RaSr<sub>4</sub>O<sub>5</sub> (C2/m, monoclinic) / r²SCAN / hole conductivity effective mass (directional harmonic mean): 1.962 m_0
Ge2SnTe4 (C2/m), -2.4% biaxial strain in the (001) plane, other dimensions held / r²SCAN (remark: doubtful) / strain energy: 10.43 meV atom⁻¹
BeSnPAs (Cc, monoclinic) / LDA (remark: doubtful: it includes the strain energy of another functional's geometry) / E<sub>f</sub>: -0.20 eV per atom
C<sub>6</sub>H<sub>6</sub>BrN (P2<sub>1</sub>/m, monoclinic) / r2SCAN+rVV10 (remark: doubtful) / hole conductivity effective mass (directional harmonic mean): 5.247 m_0
C<sub>4</sub>H<sub>11</sub>NO<sub>2</sub>Se (Pmn2<sub>1</sub>, orthorhombic), cell parameters taken from C<sub>4</sub>H<sub>11</sub>NO<sub>2</sub>S / G0W0+BSE / electron–hole binding energy of the lowest direct excitonic state: 1.650 eV / lowest bright exciton energy: 6.043 eV / n(589 nm) with excitonic effects: 1.638
MgCd5SeTe5 (P3m1) / PET-OMat-S (machine-learned potential) / E<sub>f</sub>: -0.57 eV per atom
Ca<sub>3</sub>Ag<sub>4</sub>In<sub>2</sub> (C2/m, monoclinic) / mBEEF / density of states within about 0.2 eV of the Fermi energy: 0.514 states/eV per atom
LiMn<sub>2</sub>Rh<sub>3</sub> (P4/mmm, tetragonal) / r²SCAN / calculated E<sub>g</sub>: 0.00 eV
YZr<sub>8</sub> (P6/mmm, hexagonal) / GGA-PBEsol / elastic modulus C<sub>33</sub>: 192.2 GPa / elastic modulus C<sub>44</sub>: 36.05 GPa / VRH Poisson's ratio: 0.280 / isotropic aggregate V<sub>P</sub>: 4.882 km s⁻¹ / aggregate shear-wave velocity V<sub>S</sub>: 2.698 km s⁻¹ / Debye temperature from elastic wave velocities: 314.9 K
BaLaO (P4/nmm, tetragonal) / HSE / density of states within about 0.2 eV of the Fermi energy: 0.795 states/eV per atom
Li<sub>2</sub>O (Pnma, orthorhombic) / r2SCAN-L (remark: doubtful: the differences between the cells may be largely numerical noise or rounding) / m<sub>e</sub>*: 0.82 m_0
CdSnAs<sub>2</sub> (Ama2, orthorhombic) / r²SCAN / E<sub>f</sub>: -0.17 eV per atom [experimental value: CdSnAs2 (I-42d): formation enthalpy = -60.7 kJ/mol]
GdFeGe2 (Cmcm) / MACE-MPA-0 (machine-learned potential) / lowest optical phonon frequency at Γ (imaginary shown as negative): -51.77 cm-1
Mn<sub>7</sub>Pd<sub>9</sub> (I4/mmm, tetragonal), at a pressure of 3 GPa / PET-OMat-S (machine-learned potential) (remark: not the ground state) / volume: 14.8 Å^3/atom
Y2Ag2ZrSnS8 (C2/m) / MACE-MPA-0 (machine-learned potential) / E<sub>f</sub>: -1.18 eV per atom
Co<sub>3</sub>Pd<sub>2</sub>Ni<sub>3</sub> (P3m1, trigonal) / HSE / calculated E<sub>g</sub>: 0.00 eV
MnCo2Ga3 (P4/mmm), on the lattice of MnCo2Al3 / HSE / magnetic moment per atom: 0.98 μB/atom
LiGe<sub>2</sub> (R-3m, rhombohedral) / PET-MAD-S 1.6 (machine-learned potential) / volume: 20.1 Å^3/atom
MoSe<sub>2</sub> (P-6m2, hexagonal), at a pressure of 0.5 GPa / mTASK (remark: doubtful) / m<sub>e</sub>*: 0.79 m_0 [experimental value: MoSe2 (P63/mmc): electron mass = 0.8 m_e (monolayer)]
InAlP2 (P-4m2), at 2 GPa / GFN1-xTB (tight binding) / volume: 23.1 Å^3/atom
Ti<sub>2</sub>Co<sub>3</sub>Al (P4/mmm, tetragonal), (001)-plane biaxial strain: -0.75% / r²SCAN / magnetic moment per atom: 0.35 μB/atom
In<sub>2</sub>CN<sub>2</sub>O<sub>2</sub> (P-3m1, trigonal) / GGA-PBEsol / volume: 12.5 Å^3/atom
KRhF<sub>6</sub> (R-3, rhombohedral), (10-10)-plane biaxial strain: -2% / HSE (remark: doubtful: the cells may differ in a second way, such as a distortion that only some of them made, so their differences needn't come from the stated change) / calculated E<sub>g</sub>: 1.87 eV
Ni<sub>3</sub>Cu<sub>3</sub>Ga<sub>2</sub> (Pmmm, orthorhombic) / AM05 / density of states within about 0.2 eV of the Fermi energy: 0.356 states/eV per atom